Calculated properties

(100) BaH2 surface (space group Pnma), 16.6 Å film | r²SCAN | slab thickness between the outermost nuclei 15.83 Å | minimum interatomic distance 2.543 Å
(10-11) t-Te surface, 8.4 Å film | PBEsol | slab thickness between the outermost nuclei 8.853 Å
(010) monoclinic NaOH surface, 15.2 Å film | r²SCAN | slab thickness between the outermost nuclei 14.51 Å | minimum interatomic distance 0.961 Å
(110) Cs2Au2Br3Cl3 surface (space group Fmm2), 16.1 Å film | PBE | slab thickness between the outermost nuclei 15.29 Å